Calculations on tetragonal Li2MgSnSe4 (I-4m2) with r2SCAN+rVV10 yield a ρ_calc of 4.70 g cm⁻³, an energy relative to the most stable decomposition products of 68 meV per atom, a cohesive energy E_c of 3.43 eV/atom and a density of states at the Fermi energy of 0.10 per eV per atom. In experiments on Li2MgSnSe4 (orthorhombic), the density is 3.867 g/cm³ (calculated from X-ray cell).
Calculations on tetragonal ZnGeTeO6 (P4_2nm) with DFT-r2SCAN yield a ρ_calc of 6.41 g cm⁻³, an energy relative to the most stable decomposition products of 10 meV per atom and a cohesive energy E_c of 4.17 eV/atom.
With DFT-r2SCAN, we obtain for monoclinic Re8RuOs (Pm) a ρ_calc of 20.40 g cm⁻³, an energy relative to the most stable decomposition products of 6 meV per atom, a cohesive energy E_c of 7.52 eV/atom and a density of states at the Fermi energy of 0.73 per eV per atom.
With r2SCAN+rVV10, we obtain for monoclinic TiWO4 (C2/m) a ρ_calc of 7.73 g cm⁻³, an energy relative to the most stable decomposition products of 20 meV per atom, a cohesive energy E_c of 6.86 eV/atom and a density of states at the Fermi energy of 0.12 per eV per atom.
With r2SCAN+U, we obtain for Ni2PdO4 (Cmmm) a ρ_calc of 6.40 g cm⁻³ and an energy relative to the most stable decomposition products of 13 meV per atom.
With DFT-r2SCAN, we obtain for C1b MgAgAs a ρ_calc of 5.54 g cm⁻³, a cohesive energy E_c of 2.87 eV/atom and a density of states at the Fermi energy of 0.002 per eV per atom.
Calculations on monoclinic Cs6CdGeSb4 (P2_1/m) with DFT-r2SCAN yield a ρ_calc of 4.07 g cm⁻³, an energy relative to the most stable decomposition products of 38 meV per atom and a cohesive energy E_c of 2.11 eV/atom.
With r2SCAN+rVV10, we obtain for NaYMg2Cd4Te8 (P-3m1) a ρ_calc of 5.03 g cm⁻³, an energy relative to the most stable decomposition products of 23 meV per atom and a cohesive energy E_c of 3.04 eV/atom.
Calculations on BiNbO4 (Pnna) with DFT-r2SCAN yield a ρ_calc of 7.24 g cm⁻³, an energy relative to the most stable decomposition products of -38 meV per atom and a cohesive energy E_c of 5.65 eV/atom. In the lab, BiNbO4 (phase not stated) shows a density of 7.297 g/cm³ (from XRD lattice parameters).
Calculations on orthorhombic ZnTiN2 (Pna2_1) with DFT-r2SCAN yield a ρ_calc of 4.90 g cm⁻³, an energy relative to the most stable decomposition products of -57 meV per atom and a cohesive energy E_c of 5.00 eV/atom.
With DFT-r2SCAN, we obtain for alpha-PbO2-type SnO2 (Pbcn) a ρ_calc of 7.03 g cm⁻³, an energy relative to the most stable decomposition products of 17 meV per atom and a cohesive energy E_c of 4.83 eV/atom. In the lab, SnO2 (P42/mnm) shows a cohesive energy of 1381.1 kJ/mol (standard enthalpy of atomisation at 298 K). In the lab, SnO2 (cassiterite, P42/mnm) shows a density of 6.99 g/cm³ (pure material).
With r2SCAN+rVV10, we obtain for zinc-blende ZnS (F-43m) a ρ_calc of 4.18 g cm⁻³ and a cohesive energy E_c of 3.35 eV/atom. In the lab, it shows a density of 4 g/cm³ (sphalerite, natural, 1.18 wt% Fe) and a cohesive energy of 609 kJ/mol, or 3.16 eV per atom (zinc blende).
Calculations on tetragonal V2Ru4CuGe (P4/mmm) with DFT-r2SCAN yield a ρ_calc of 10.16 g cm⁻³, an energy relative to the most stable decomposition products of 6 meV per atom, a cohesive energy E_c of 5.59 eV/atom and a density of states at the Fermi energy of 0.55 per eV per atom.
With DFT-r2SCAN, we obtain for trigonal Ni2Be2Si (P3m1) a ρ_calc of 5.17 g cm⁻³, an energy relative to the most stable decomposition products of 66 meV per atom, a cohesive energy E_c of 4.69 eV/atom and a density of states at the Fermi energy of 0.33 per eV per atom.
With r2SCAN+rVV10, we obtain for orthorhombic Sr2AuO3 (Cmcm) a ρ_calc of 7.41 g cm⁻³, an energy relative to the most stable decomposition products of 33 meV per atom and a cohesive energy E_c of 4.87 eV/atom.
Calculations on hexagonal CaC6 (P6_3/mmc) with DFT-r2SCAN yield a ρ_calc of 2.58 g cm⁻³, an energy relative to the most stable decomposition products of 35 meV per atom, a cohesive energy E_c of 6.89 eV/atom and a density of states at the Fermi energy of 0.21 per eV per atom.
With DFT-r2SCAN, we obtain for BaSr3Be4Si4 (P-3m1) a ρ_calc of 3.40 g cm⁻³, an energy relative to the most stable decomposition products of 67 meV per atom, a cohesive energy E_c of 3.74 eV/atom and a density of states at the Fermi energy of 0.22 per eV per atom.
Calculations on MnScO3 (P63cm) with r2SCAN+U yield a ρ_calc of 4.47 g cm⁻³ and an energy relative to the most stable decomposition products of -17 meV per atom. Experiment gives it a density of 4.48 g/cm³ (hexagonal, LuMnO3 type, X-ray).
Calculations on cubic SrPbAlGeO6 (F-43m) with r2SCAN+rVV10 yield a ρ_calc of 7.51 g cm⁻³, a cohesive energy E_c of 5.29 eV/atom and a density of states at the Fermi energy of 0.404 per eV per atom.
Calculations on VCr2SiB5 (Pmm2) (no spin) with DFT-r2SCAN yield a ρ_calc of 5.01 g cm⁻³, a cohesive energy E_c of 5.56 eV/atom and a density of states at the Fermi energy of 0.459 per eV per atom.
Calculations on MoZnGa3 (R-3m) with DFT-r2SCAN yield a ρ_calc of 6.13 g cm⁻³, an energy relative to the most stable decomposition products of 225 meV per atom, a cohesive energy E_c of 3.06 eV/atom and a density of states at the Fermi energy of 0.68 per eV per atom.
With DFT-r2SCAN, we obtain for cubic LiVAu6 (Fm-3m) a ρ_calc of 15.38 g cm⁻³, an energy relative to the most stable decomposition products of 56 meV per atom, a cohesive energy E_c of 3.54 eV/atom and a density of states at the Fermi energy of 0.40 per eV per atom.
With r2SCAN+rVV10, we obtain for orthorhombic ScAsSe2S (Pnma) a ρ_calc of 4.30 g cm⁻³, an energy relative to the most stable decomposition products of 30 meV per atom and a cohesive energy E_c of 4.25 eV/atom.
With DFT-PBEsol, we obtain for cubic Ti3Ni20P6 (Fm-3m) a ρ_calc of 7.65 g cm⁻³ and a density of states at the Fermi energy of 0.72 per eV per atom.
With r2SCAN+rVV10, we obtain for SrSe3 (Aea2) a ρ_calc of 4.76 g cm⁻³, an energy relative to the most stable decomposition products of 53 meV per atom and a cohesive energy E_c of 3.65 eV/atom.
With DFT-r2SCAN, we obtain for orthorhombic Mg2SiO4 (Cmc2_1) a ρ_calc of 3.85 g cm⁻³, an energy relative to the most stable decomposition products of 208 meV per atom and a cohesive energy E_c of 5.65 eV/atom. As measured, Mg2SiO4 (Pnma) has a density of 3.2 g/cm³ (theoretical density).
With DFT-r2SCAN, we obtain for cubic ThScRu4 (F-43m) a ρ_calc of 10.76 g cm⁻³, an energy relative to the most stable decomposition products of 102 meV per atom, a cohesive energy E_c of 6.15 eV/atom and a density of states at the Fermi energy of 0.55 per eV per atom.
Calculations on tetragonal Li2Ag3 (I4/mmm) with DFT-r2SCAN yield a ρ_calc of 7.04 g cm⁻³, an energy relative to the most stable decomposition products of 21 meV per atom, a cohesive energy E_c of 2.48 eV/atom and a density of states at the Fermi energy of 0.26 per eV per atom.
Calculations on monoclinic VWP4 (Cm) with DFT-r2SCAN yield a ρ_calc of 6.97 g cm⁻³, an energy relative to the most stable decomposition products of 9 meV per atom, a cohesive energy E_c of 4.90 eV/atom and a density of states at the Fermi energy of 0.31 per eV per atom.
With DFT-r2SCAN, we obtain for tetragonal VAg4Au4 (I4/mmm) a ρ_calc of 13.58 g cm⁻³, a cohesive energy E_c of 3.35 eV/atom and a density of states at the Fermi energy of 0.489 per eV per atom.
Calculations on CoRuGa2 (Fm-3m) with DFT-r2SCAN yield a ρ_calc of 9.80 g cm⁻³, an energy relative to the most stable decomposition products of 61 meV per atom, a cohesive energy E_c of 4.44 eV/atom and a density of states at the Fermi energy of 0.26 per eV per atom.
With DFT-r2SCAN, we obtain for triclinic LiGeAsO5 (P-1) a ρ_calc of 4.66 g cm⁻³, an energy relative to the most stable decomposition products of 82 meV per atom and a cohesive energy E_c of 4.49 eV/atom.